First-principles data

With r2SCAN meta-GGA, we obtain for antimony on the aluminum site in trigonal Ni$_2$Al$_3$ (P-3m1) (the lowest of the inequivalent sites, rich limits set by the pure elements or spontaneous vacancies, ignoring other compounds) (remark: not checked against measurements) a heat of solution of bulk antimony at the Ni-rich limit of -0.20 eV and a heat of solution of bulk antimony at the Al-rich limit of 0.87 eV.
Calculations on SiGe (F-43m) with Zn on 3.12% of the Si sites (7.3×10²⁰ cm⁻³) (ordered alloy, periodic array of neutral dopants, at the undoped r2SCAN lattice, no spin-orbit coupling) with TASK on r2SCAN geometries (remark: not checked against measurements) yield an energy of the L-point electron valley measured from the conduction-band edge, without doping of 0.541 eV and a L-valley energy relative to the conduction band edge (doped minus undoped) of 0.012 eV.
With PBEsol on HSE06 geometries, we obtain for a defect pair of aluminum on the gallium site and beryllium on the gallium site in beta-gallium oxide (charge 0, spin 1/2, on the Ga site with 4 O at a mean 1.84 Å and the Ga site with 6 O at a mean 2.00 Å, about C1 symmetry, nucleus: Ga with 6 O at 1.94 to 2.09 Å, 4.2 Å from the atom with the most spin) (remark: the isotropic part lacks core polarization) an isotropic hf interaction constant a of ⁶⁹Ga of -8.42 MHz and a dipolar hyperfine coupling T(⁶⁹Ga) (A∥ = A$_{iso}$ + 2T) of 0.23 MHz.
Calculations on Cd on Ga's site next to Si on Ga's site in zinc-blende GaP (F-43m) (charge 0, Cs symmetry, local vibrational mode: the highest of 3, mainly a stretch of P-Si) with r2SCAN meta-GGA yield a Δω$_{harm}$ (²⁸Si→³⁰Si at defect Si) of -9.0 cm-1.